Computed values

compound; case; theory; remark; result
Sn-alloyed SrHfO3 perovskite with 4 Sn on the Hf sublattice per 8 formula units; single SQS, zero stress, space group P-1; r2SCAN+rVV10; not checked against measurements; "average distance from Sr to its bonded neighbors 2.689 angstrom; shortest Sr bond length 2.517 angstrom; effective number of neighbours coordinating strontium 8.4; max. Sr displacement from ideal site 0.16 angstrom; average distance from Hf to its bonded neighbors 2.070 angstrom; shortest Hf bond length 2.064 angstrom"
perovskite SrHfO3 with 2 Sn for Hf in 8 formula units; one quasi-random cell, stress-free, space group P21/m; r2SCAN+rVV10; not checked against measurements; "average distance from Sr to its bonded neighbors 2.690 angstrom; shortest Sr bond length 2.506 angstrom; effective number of neighbours coordinating strontium 8.3; max. Sr displacement from ideal site 0.17 angstrom; average distance from Sn to its bonded neighbors 2.062 angstrom; shortest Sn bond length 2.058 angstrom"
Ca-alloyed SrTiO3 perovskite with 4 Ca on the Sr sublattice per 8 formula units; single SQS, (111) film under +2% biaxial strain, space group P1; r2SCAN+rVV10; not checked against measurements; "average distance from Sr to its bonded neighbors 2.703 angstrom; shortest Sr bond length 2.478 angstrom; effective number of neighbours coordinating strontium 10.2; max. Sr displacement from ideal site 0.16 angstrom; average distance from Ca to its bonded neighbors 2.527 angstrom; shortest Ca bond length 2.351 angstrom"
perovskite SrHfO3 with 2 K for Sr and 1 O vacancy per 8 formula units; lowest in energy of the configurations tested, no applied stress, space group Pm; r2SCAN+rVV10; not checked against measurements; "average distance from Sr to its bonded neighbors 2.718 angstrom; shortest Sr bond length 2.510 angstrom; effective number of neighbours coordinating strontium 8.9; max. Sr displacement from ideal site 0.21 angstrom; average distance from K to its bonded neighbors 2.974 angstrom; shortest K bond length 2.616 angstrom"